Simulation summary

- γ-InSe (R3m), sheet, 1 layer: MACE-MPA-0+D3(BJ) (machine-learned potential) formation enthalpy -0.44 eV per atom